Computed values

We ran HSE06 on ordered NaSr$_{0.5}$Ca$_{0.5}$MgSiN$_{3}$ (C2) and found that its mean distance from the Na site to its 3 nearest neighbours is 2.372 Å.